r2SCAN+rVV10 run on As₂Te₃ (arsenic(III) telluride) (space group C2/m) finished: lowest optical-branch frequency at the BZ center (negative for an imaginary mode) = 38.63 cm⁻¹
DFT-PBEsol run on HfSnO₄ (space group Cmmm), (001)-plane biaxial strain: +3% finished: lowest optical-branch frequency at the BZ center (negative for an imaginary mode) = 120.3 cm⁻¹, average high-frequency dielectric constant = 4.577, orientationally averaged refractive index in the long-wavelength limit = 2.139
DFT-PBE run on dhcp aluminum finished: lowest optical-branch frequency at the BZ center (negative for an imaginary mode) = 79.82 cm⁻¹
bond-order (force field) run on ordered CdSe₀.₅Te₀.₅ (space group P3m1) finished: lowest optical-branch frequency at the BZ center (negative for an imaginary mode) = 55.92 cm⁻¹
r2SCAN+rVV10 run on Hf₂ZrSe₆ (space group P3̄1m) finished: lowest optical-branch frequency at the BZ center (negative for an imaginary mode) = 57.35 cm⁻¹
PET-MAD-S 1.6 (machine-learned potential) run on ordered Hg₀.₅Zn₀.₅S₀.₅Te₀.₅ (space group R3m), pressurized to 4 GPa finished: lowest optical-branch frequency at the BZ center (negative for an imaginary mode) = 33.40 cm⁻¹
DFT-r2SCAN run on InSb (indium(III) antimonide) (space group Pa3̄) finished: lowest optical-branch frequency at the BZ center (negative for an imaginary mode) = 36.84 cm⁻¹
SevenNet-0 (machine-learned potential) run on KInCu2O4 (space group Amm2) finished: lowest optical-branch frequency at the BZ center (negative for an imaginary mode) = -230.8 cm⁻¹